r2SCAN run on HfMnCo2 (P4/mmm) finished: magnetic moment per atom = 1.27 μB per atom
r2SCAN run on Ta₂FePt₉ (P4/mmm, no. 123) finished: distance between the nearest tantalum and platinum atoms = 2.70 Å, smallest platinum–platinum separation d_min = 2.78 Å, distance between the nearest iron and platinum atoms = 2.80 Å
HSE06 run on Rb3Pd2F7 (I4/mmm) finished: theoretical band gap = 3.79 eV
r2SCAN run on Sc₂IrZn₁₆ (R3m, no. 160) finished: spectral reflectance R(λ) at 450 nm = 54 %, spectral reflectance R(λ) at 550 nm = 55 %, spectral reflectance R(λ) at 633 nm = 56 %, spectral reflectance R(λ) at 650 nm = 56 %
r2SCAN run on MgGa₂S₄ (P4̄2m, no. 111) finished: effective mass of conduction electrons within the a–b plane = 0.25 m_e, m_e*[001] = 0.30 m_e
r2SCAN+rVV10 run on In₅Sn₂Bi₄ (P2/m, no. 10) finished: distance between the nearest indium and tin atoms = 2.93 Å, smallest indium–indium separation d_min = 2.94 Å, distance between the nearest indium and bismuth atoms = 3.14 Å
r2SCAN run on TlPF₆ (R3̄, no. 148) finished: m* of holes parallel to the (001) plane = 7.0 m_e, c-axis hole mass m_h,c = 1.7 m_e
r2SCAN+U run on Cs₂TlCoF₆ (Immm, no. 71) finished: c-axis hole mass m_h,c = 0.76 m_e, m*_h,b = 1.1 m_e, hole mass along the a-axis = 1.2 m_e
r2SCAN run on TiV₃Ge₂C₂ (P3m1, no. 156) finished: 11 component of the elastic stiffness tensor in Voigt notation = 292 GPa, 12 component of the elastic stiffness tensor in Voigt notation = 119 GPa, 13 component of the elastic stiffness tensor in Voigt notation = 139 GPa, 33 component of the elastic stiffness tensor in Voigt notation = 313 GPa, 44 component of the elastic stiffness tensor in Voigt notation = 159 GPa, 14 component of the elastic stiffness tensor in Voigt notation = -1.7 GPa
r2SCAN+U run on MgCoMnF₆ (P3̄1c, no. 163) finished: Co quadrupolar coupling magnitude = 98.9 MHz, maximum cobalt nuclear quadrupole resonance (NQR) frequency = 21.2 MHz, principal component of the electric field gradient at the manganese site = 0.33 ×10²¹ V/m², EFG asymmetry (Mn) = 0.00, Mn quadrupolar coupling magnitude = 2.60 MHz, maximum manganese nuclear quadrupole resonance (NQR) frequency = 0.779 MHz
r2SCAN+rVV10 run on CsAgTe3 (C2/c) finished: formation enthalpy = -0.47 eV atom⁻¹
r2SCAN run on SrScRh4 (F-43m) finished: cell volume per atom = 17.5 Å3/atom
r2SCAN shifted to the HSE06 gap run on Cs2PaUO6 (Fm-3m) finished: static refractive index n(0) = 2.01, electronic part of the relative permittivity (ε_el) = 4.06, refractive index at a wavelength of 589 nm = 2.05, ν_d = 37, lowest photon energy with direct absorption coefficient α_dir ≥ 1 μm⁻¹ = 5.54 eV, theoretical onset energy in excess of the band gap E_g = 1.74 eV
HSE06 run on BaMg₃TiN₄ (Cm, no. 8) finished: theoretical band gap = 3.33 eV
r2SCAN run on SrPd₃In₂ (P6/mmm, no. 191) finished: Sr 4d projected DOS at the Fermi level (states/eV per Sr atom) = 0.15, Pd 4d projected DOS at the Fermi level (states/eV per Pd atom) = 0.12, In 5s projected DOS at the Fermi level (states/eV per In atom) = 0.041, In 5p projected DOS at the Fermi level (states/eV per In atom) = 0.31
r2SCAN run on Sc4Hf3Zr (C2/m) finished: magnetic moment per atom = 0.15 μB per atom
r2SCAN run on Mn5B3 (I4/mcm) finished: smallest boron–boron separation d_min = 1.80 Å, distance between the nearest manganese and boron atoms = 2.15 Å
r2SCAN run on YCo₂B₂ (C2/c, no. 15) finished: principal component of the electric field gradient at the boron site = 0.95 ×10²¹ V/m², EFG asymmetry (B) = 0.32, B quadrupolar coupling magnitude = 0.932 MHz, maximum boron nuclear quadrupole resonance (NQR) frequency = 0.474 MHz
r2SCAN+rVV10 run on C₁₄H₆K₂O₁₈Tb₂ (P1̄, no. 2) (remark: 4f levels left out) finished: theoretical band gap = 3.48 eV
r2SCAN run on CaZr₄Pd₅ (P4/mmm, no. 123) finished: volume-normalized absorption cross section of a small nanosphere in water (400–700 nm) = 27 μm²/μm³, volume-normalized absorption cross section of a small nanosphere in water (700–1350 nm) = 5.3 μm²/μm³
HSE06 run on Tl₂NiPtO₆ (C2/m, no. 12) finished: maximum absolute site-projected moment within Ni spheres = 1.70 μB
r2SCAN run on Hf₆MnZn₅ (Immm, no. 71) finished: spectral reflectance R(λ) at 450 nm = 53 %, spectral reflectance R(λ) at 550 nm = 56 %, spectral reflectance R(λ) at 633 nm = 55 %, spectral reflectance R(λ) at 650 nm = 56 %
r2SCAN run on ScMg₂Pt₂ (Pmmn, no. 59) finished: volume-normalized absorption cross section of a small nanosphere in water (400–700 nm) = 26 μm²/μm³, volume-normalized absorption cross section of a small nanosphere in water (700–1350 nm) = 4.7 μm²/μm³
r2SCAN+rVV10 run on SbPO4 (Pnma) finished: O 2p electron count per atom (filled states) = 5.0, barycentre of the filled part of the O 2p band referenced to the valence band edge E_v = -3.67 eV